Compound & Symmetry & Case & Functional & Magnetic moment per atom [Bohr magnetons per atom] \\
\hline
WIrCoCu & F$\bar{4}$3m & under an applied pressure of 4 GPa & LDA & 0.22 \\